Calculated properties

oxygen vacancy near the a-Al2O3/a-InGaZn4O7 interface, 5.1 Å into the amorphous Al2O3 from interface 2, total charge +2, reaction: H in the O vacancy + H on a nearby anion → the vacancy + H2
functional: r²SCAN + harmonic transition-state theory
remark: one path at one site in one model; may include a change elsewhere in the stack; only H's modes are counted; no tunnelling; not checked against measurements
KIE (kH/kD) of the forward reaction at 125 °C: 3.2
KIE (kH/kD) of the forward reaction at 400 °C: 2.1
reverse H/D kinetic isotope effect at 125 °C: 1.8
reverse H/D kinetic isotope effect at 400 °C: 1.8

gaseous GaMe(NiPr2), name: (diisopropylamido)(methyl)gallium
functional: r²SCAN-D4//ωB97X-D3(BJ)
remark: not checked against measurements
ionisation energy (vertical): 7.06 eV
adiabatic IE: 5.47 eV
vertical electron affinity: 0.67 eV
adiabatic electron affinity Eea: 1.18 eV
VDE of the anion: 1.46 eV

amorphous In-Ga-Zn-O (In:Ga:Zn = 10:1:1), In atom (bonded to 5 O; 3.89 Å from the defect) at an O vacancy holding one H (charge -1; as H on metal; the missing O was bonded to 3 In and 1 Zn; nearest metals In at 1.7 Å, In at 2.0 Å, In at 2.3 Å, In at 3.5 Å and In at 3.9 Å)
functional: HSE06 on r²SCAN geometries
remark: such values missed their lab check, which had only other elements; a learned potential made the glass; it may ionize in a larger cell; metals trap two of the electrons, and in HSE06 such forms are almost never as stable as charge +1; the sign means little, as η is near 1
¹¹⁵In quadrupole coupling C_Q (eQV_zz/h): 129 MHz

antipolar orthorhombic Pbca ZrO2 with an aluminum cation fraction of 6.25% and a compensating oxygen-vacancy concentration of 1.56% of O sites, 0% biaxial strain relative to the polar phase's (111) plane, lowest-energy orientation for this phase, one Zr30Al2O63 SQS cell
functional: r²SCAN+rVV10
volume per cation site: 33.54 Å³
(σxx + σyy)/2 with z along the plane normal, tensile positive: 2.2 GPa

amorphous Ru50Ta50 with one Ta atom replaced by Mg, site-averaged
functional: PBEsol on r²SCAN geometries
remark: the same calculation in r2SCAN missed its lab check; a learned potential made the glass; only 2 sites gave a value; sites were chosen for an easy hop of the host's atom
Q − Q_self for the vacancy hop, with Ta as the self-diffusing atom (barrier difference less binding): -0.70 eV

polar orthorhombic (Pca21) HfO2 with Ba on 3.12% of the cation sites and compensating vacancies on 1.56% of the O sites, (001) film at +2% biaxial strain, one quasi-random Hf31BaO63 cell, single domain, axis 1 the long one and 3 along the polarization as counted from fluorite
functional: PBEsol
remark: not checked against measurements
piezoelectric charge constant d33,f of a clamped film, perpendicular to the film plane: -6.26 pm/V

bare W(110), reaction HfCl4 → HfCl3* + Cl* at a full inhibitor layer of hexafluoroacetylacetone (enol) (bound by Hhfac → C5HO2F6* + ½ H2; 2.0 per nm²), less one molecule per cell,, 1.48 nm² cell
functional: optB88-vdW//r²SCAN+rVV10
remark: not checked against measurements
ETS − E(separated reactants): -2.11 eV
ETS(inhibited) − ETS(uninhibited), each at its best site: 0.34 eV
reaction energy from the separated reactants to the adsorbed products: -2.27 eV

monoclinic ZrO2(-111), hydroxylated (4.5 bridging OH per nm²), reaction O-H* + Hf(NMe2)4 → O-Hf(NMe2)3* + HNMe2 (Hf(NMe2)4 = tetrakis(dimethylamido)hafnium) at a full inhibitor layer of acetylacetone (enol) (bound by Hacac + OH* → C5H7O2* + H2O; 3.0 per nm²), lateral cell area: 1.33 nm²
functional: optB88-vdW//r²SCAN+rVV10
remark: not checked against measurements
reaction energy from the separated reactants to the adsorbed products: 1.97 eV

amorphous In-Ga-Zn-O (In:Ga:Zn = 3:1:1), O atom (neighbours Ga at 1.87 Å (which has 3 O), In at 2.07 Å (4 O), In at 2.17 Å (5 O); 2.15 Å from the defect) at an O vacancy (charge +1; the missing O was bonded to 2 In and 1 Ga; nearest metals Ga at 1.9 Å, In at 2.2 Å, In at 2.6 Å, In at 3.5 Å and In at 3.7 Å)
functional: r2SCAN
remark: a learned potential made the glass; it may ionize in a larger cell; this form is never the stable one in HSE06
s-orbital spin population in the atom's PAW sphere: 0.012 electrons
spin-up minus spin-down p occupancy of the atom's PAW sphere: 0.027 electrons

dangling bond on a Si atom bound to one other Si and two O atoms in the vicinity of the SiO2 interface on (110) Si0.75Ge0.25 pseudomorphic to Si, 1.4 Å into the amorphous SiO2 from interface 1, total charge 0, reaction: Si• + NH3 → Si-NH2 + H
functional: HSE06 + transition-state theory with a kT/h prefactor
remark: one path at one site in one model; the released atom ends up bonded, not free; an end point may not be fully relaxed; more than one step, with one saddle converged; not checked against measurements
decadic logarithm of the forward rate constant in 1/s, corrected for zero-point energy, at 125 °C: 10.8
decadic logarithm of the forward rate constant in 1/s, corrected for zero-point energy, at 400 °C: 11.9

one Ru atom on unsupported monolayer h-BN with one missing B atom
functional: RPBE on r²SCAN+rVV10 geometries
remark: the same calculation in r2SCAN+rVV10 missed its lab check
adsorption energy at the most stable site, relative to the isolated atom (positive = bound): 8.38 eV
transition-state energy relative to the isolated atom, for passage through the sheet: -6.20 eV
energy at the most stable site relative to an adatom on the pristine sheet: -8.03 eV
transition-state energy of through-layer migration, adatom on the pristine layer as reference: -5.85 eV

amorphous In-Zn oxide (In:Zn = 2:1), O atom (bonded to 3 In; 3.88 Å from the defect) at interstitial H (charge -1; as H on metal; nearest metals Zn at 1.6 Å, In at 2.1 Å, In at 3.1 Å, In at 3.6 Å and Zn at 3.6 Å)
functional: LAK on r²SCAN geometries
remark: such values missed their lab check; a learned potential made the glass; usually not the lowest form at this charge; the sign means little, as η is near 1
NQCC C_Q for ¹⁷O: -4.20 MHz

beta-Ga2O3 in C2/m, Zn on Ga's site, in its lowest form at each charge
functional: HSEsol
remark: its two charges lie on unlike sites or axes; not checked against measurements
trap level Et − Ev (0/-): 0.94 eV
pressure coefficient of ε(0/-1) − EV: 3 meV/GPa
pressure dependence of the (0/-1) level depth below EC, d(EC − ET)/dP: 41 meV/GPa
experiment: Ga2O3 (β, C2/m): defect level above the valence band = 0.79 eV (film, for Zn, deep acceptor, Zn on Ga site, Mg-Zn co-doped, optical absorption)

amorphous Al2O3 with 7.2 OH per nm², P atom (in Cl2P; bonded to 2 Cl, and to O of the surface) of reacted PCl3 (split into Cl2P (on O) and HCl (with H from the slab, with no bond to the surface)), coverage 0.90 per nm²
functional: r²SCAN+rVV10
remark: one small patch, and a learned potential made the glass; the surface is metastable, as it has a lower form; other products may be lower
min. P-Cl bond distance: 2.13 Å
longest P–Cl bond: 2.15 Å
d(P–O_surf): 1.54 Å
height above the topmost non-hydrogen atom of the adsorbate-free surface: 0.8 Å

neutral F loss channel in DEA to gaseous TaF5(OH2) leaving TaF4(OH2)⁻ as a loosely bound complex
functional: ωB97M-V//ωB97X-D3(BJ)
remark: not checked against measurements
thermodynamic threshold energy at 0 K: 4.51 eV

polar orthorhombic (Pca21) HfO2 with Mg on 3.12% of the cation sites and compensating vacancies on 1.56% of the O sites, biaxially strained (-1%) (001) film, one Hf31MgO63 special quasi-random supercell, monodomain state, direction 1 the long axis and direction 3 the polar axis, with P measured from fluorite
functional: LDA
remark: not checked against measurements
second-order elastic constant C11: 442 GPa
second-order elastic constant C22: 411 GPa
second-order elastic constant C33: 419 GPa
second-order elastic constant C23: 149 GPa
second-order elastic constant C13: 145 GPa
second-order elastic constant C12: 189 GPa

columbium, (111) surface orientation, in-plane transport direction orthogonal to [10-1], no grain boundaries, purely diffuse surface scattering
functional: r²SCAN + a Boltzmann size-effect model
remark: the phonons aren't converged
resistivity at 295 K for a film thickness of 5 nm: 23.2 μΩ-cm
resistivity at 295 K for a film thickness of 10 nm: 21.3 μΩ-cm
resistivity at 295 K for a film thickness of 20 nm: 20.4 μΩ-cm

Sb-substituted 3C-SiC (F-43m, 1.56% of the C sublattice, dopant concentration 7.6×10²⁰ cm⁻³), periodic dopants in charge state q = 0, undoped lattice parameters from r2SCAN, w/o SOC
functional: LAK on r²SCAN geometries
remark: not checked against measurements; the valence band edge is ill-defined
Ev(doped) − Ev(undoped) for the lowest sublevel of the split edge: -0.184 eV
Bloch spectral weight of the lowest level of the split VBM: 59 %
doping-induced shift of the second-lowest sublevel of the split valence band edge: 0.371 eV
VBM spectral weight (second split component from the bottom): 37 %

amorphous In-Ga-Zn oxide (In:Ga:Zn = 1:1:4), O atom (bonded to 2 Ga and 1 Zn; 3.43 Å from the defect) at an O vacancy holding one H (charge -1; as H on metal; the missing O was bonded to 4 Zn; nearest metals Zn at 1.5 Å, Zn at 1.7 Å, In at 2.1 Å, Zn at 2.7 Å and Zn at 3.3 Å)
functional: r2SCAN
remark: not checked against measurements; a learned potential made the glass; it may ionize in a larger cell; metals trap two of the electrons, and in HSE06 such forms are almost never as stable as charge +1; without the cell's charged background, about 0.2 eV higher per unit of positive charge; with the core hole its sign may differ
initial-state contribution to the O 1s binding energy shift from the average over O atoms in the defect-free film: 0.06 eV
initial-state contribution to the O 1s binding energy shift, referenced to the same atom with no defect present: -0.04 eV

amorphous Al2O3/monolayer MoS2 stack, S atom (bonded to 1 O at 1.53 Å and 3 Mo at 2.37 to 2.39 Å; 1.5 Å from the defect's centre; 1.3 Å into the monolayer MoS2 from the interface) at an O dangling bond (backed by one Al) (charge +1; 0.2 Å into the amorphous Al2O3 from the interface) in a stack
functional: PBEsol ΔSCF on HSE06+D3(BJ) geometries
remark: atoms' shifts narrowly missed their lab check; one small model of the interface; atoms move off their sites
core-level S 2p binding-energy shift (relative to the mean line inside the monolayer MoS2 without the defect): 2.80 eV
initial-state part of the S 2p shift (relative to the mean line inside the monolayer MoS2 without the defect): 2.62 eV
final-state (screening) part of the S 2p shift (relative to the mean line inside the monolayer MoS2 without the defect): 0.18 eV

gas-phase dissociation GaHMeCl → GaMeCl + H
functional: r²SCAN-D4//ωB97X-D3(BJ)
remark: not checked against measurements
bond cleavage energy at 0 K: 3.20 eV

Hf-substituted perovskite CaTiO3 (2 Hf on Ti sites per 8 formula units), SG P21, 1 SQS cell, unstressed, pc axes a ≤ b ≤ c
functional: r²SCAN+rVV10
remark: not checked against measurements; includes local shifts around the defects
mean Ti polar displacement ⟨ua⟩: 0.000 Å
mean Ti polar displacement ⟨ub⟩: 0.000 Å
avg. Ti polar shift ∥ c: 0.005 Å
polarization estimated from nominal ionic charges: 0.2 μC/cm²

anatase polymorph of TiO2 with substitution of 1 Ti by Nd and 1 O by F in every 8 formula units, stress-free Cm phase, most stable arrangement tested, ideal anatase frame with a ≤ b
functional: PBEsol
remark: not checked against measurements
a-axis length: 3.772 Å
cell length b: 3.792 Å
cell parameter along the c axis: 10.244 Å
V/f.u.: 36.63 Å³
maximum angular distortion of the unit cell from 90°: 1.3 °

gallium(III) antimonide, Cr(Ga) center
functional: r²SCAN+rVV10
dNN(Cr–Sb) at q = 0: 2.63 Å
displacement of Cr from the lattice site in charge state 0: 0.01 Å
dNN(Cr–Sb) at q = -1: 2.64 Å
displacement of Cr from the lattice site in charge state -1: 0.03 Å

gas-phase reaction Rh(EtCp)(cod) + H2 → RhH(cod) + EtCpH, cod: 1,5-cyclooctadiene
functional: transition-state theory on ωB97M-V//PBE0-D3(BJ)
remark: not checked against measurements; the saddle lies below the separated products; oxidative addition wasn't searched
log10 of the reaction frequency per molecule (s⁻¹) in 100 Pa of co-reactant at 200 °C: -14.4
log10 of the reaction frequency per molecule (s⁻¹) in 100 Pa of co-reactant at 300 °C: -11.2
log10 of the reaction frequency per molecule (s⁻¹) in 100 Pa of co-reactant at 400 °C: -8.9

diamond cubic Si in Fd-3m, Pt on Si's site next to interstitial H, charge 0, Cs symmetry, local vibrational mode: the 2nd highest of 3, a bend or wag of H across its bond to Pt
functional: RPBE at r²SCAN's lattice
ω_harm (64-site cell, 1 k-point): 562 1/cm

Ca1 Ge2 Zn2 in No. 139
functional: r2SCAN
cell length a: 4.253 Å
unit-cell edge length c: 10.597 Å
experiment: a = 4.21, c = 10.85 Å (ThCr2Si2 type)

amorphous form of In2O3, O atom (bonded to 4 In; 2.67 Å from the defect) at an O vacancy holding two H (charge 0; as two H on metals; the missing O was bonded to 4 In; nearest metals In at 1.8 Å, In at 2.4 Å, In at 2.5 Å, In at 3.1 Å and In at 3.7 Å)
functional: HSE06 on r²SCAN geometries
remark: such values missed their lab check; a learned potential made the glass
NQCC C_Q for ¹⁷O: 4.15 MHz

Cl at the fcc Cu Σ19(331)[1-10] symmetric tilt grain boundary, 1.11 nm² per solute atom
functional: RPBE
remark: only its sign in r2SCAN was checked against measurements
Rice-Wang ΔW_sep per solute, no solute migration to a better surface site after cleavage (< 0 embrittling): -2.61 eV

4H-carborundum, Si(C)–Cl(C) complex, 4H polytype, charge +1, Cs symmetry, local vibrational mode: the highest of 3, in a phonon gap
functional: r2SCAN
remark: its lab check passed, but had no case like this; the structure may be metastable in r2SCAN
Δω_harm (²⁸Si→³⁰Si at defect Si): -10.9 1/cm

an isolated pair of neutral F and Mn atoms, lowest electronic state found, spin-unrestricted
functional: scalar-relativistic r²SCAN
⟨S²⟩(R = 0.125 Å): 2.08
⟨S²⟩(R = 0.15 Å): 2.36
⟨S²⟩(R = 0.2 Å): 2.01
⟨S²⟩(R = 0.25 Å): 2.03
⟨S²⟩(R = 0.3 Å): 2.07
⟨S²⟩(R = 0.35 Å): 2.10

Ca/Hf co-doped rocksalt Al0.67Sc0.33N with 2.08% Ca and 2.08% Hf on the cation sites, zero external stress, random alloy modelled by one Al30Sc16HfCaN48 SQS
functional: r²SCAN+rVV10
effective coordination number of hafnium: 5.9
mean bond length at Hf sites: 2.143 Å
effective coordination number of nitrogen: 5.8
mean bond length at N sites: 2.108 Å